crystal & symmetry & case & theory & remark & ⁸⁹Y hyperfine A-tensor eigenvalue of smallest magnitude [MHz] & intermediate-magnitude principal component of A(⁸⁹Y) [MHz] & ⁸⁹Y HFC principal value (largest in magnitude) [MHz] \\
\hline
cubic Y2O3 & Ia-3 & Ge substitutional on Y, charge 0, spin 1/2, on the Y site with 6 O at a mean 2.28 Å, about C3 symmetry, nucleus: Y with 6 O at 2.27 to 2.32 Å, 5.45 Å from the atom with the most spin, mean of 3 alike & HSE & this charge is never the stable one; the isotropic part lacks core polarization & -0.79 & -0.80 & -0.92 \\